DFT results

Pb₂TeCl₂ (P3̄m1) | PBEsol | harmonic mean of the directional hole effective masses 0.590 m_0 | G_Hill 12.70 GPa | polycrystalline Young's modulus (Hill) 34.13 GPa | C11 58.41 GPa | C12 31.55 GPa
CsSnFBr₂ (P2₁/m) | LDA | cell volume per atom 28.1 A^3/atom
B19 MoRh (Pmma), +4.5% shear strain between [100] and [001] | PBEsol | wavenumber of the lowest-lying optical phonon at the Brillouin zone centre (negative if imaginary) 110.3 cm⁻¹
WV (Fd3̄m) | LDA (remark: doubtful) | average Fermi velocity 5.557 10⁵ m/s